First-principles data

Ruddlesden-Popper Ba2SnO4 [I4/mmm, No. 139] was studied in derived from the RPA on the volume (on r2SCAN's orbitals), where its density (RPA) equals 6.65 g/cm3. Measurements on Ba2SnO4 (I4/mmm) find a density of 6.4 g/cm³ (nanostructure, experimental, nanocrystalline powder, hydrostatic in toluene). Within derived from the RPA on the volume (on r2SCAN's orbitals), quartz (SiO2) [P3_221, No. 154] is found to have a density (RPA) of 2.632 g/cm3. Measurements on it find a density of 2.651 g/cm³ (β-quartz (low-temperature, trigonal), single crystal, 293 K). Within derived from the RPA on the volume (on r2SCAN's orbitals), Ruddlesden–Popper Ba3Zr2O7 is found to have a density (RPA) of 6.10 g/cm3. RbLiCdTe2 [I-4m2, No. 119] was studied in derived from the RPA on the volume (on r2SCAN's orbitals), where its density (RPA) equals 4.848 g/cm3. Within derived from the RPA on the volume (on r2SCAN's orbitals), BeAl2SiN4 [I-42m, No. 121] is found to have a density (RPA) of 3.217 g/cm3.